crystal	system	method	remark	ΔE_seg referenced to the film's central layers (negative if exothermic) [eV per La]
a free-standing (101) film of 6 cation layers cut from tetragonal (P42/nmc) Hf0.5Zr0.5O2	indexed on a 3.6 × 3.6 × 5.2 Å cell, Hf and Zr in alternate planes, bare, doped with 1 La for Hf and 1 F for O per 45 Å² cell, dopants in the second cation layer	one-shot HSE06 on r2SCAN+rVV10 orbitals and geometries	the same calculation in r2SCAN+rVV10 missed its lab check; includes a move of the F to the surface; the doped film is only metastable with the dopants in the middle	-0.293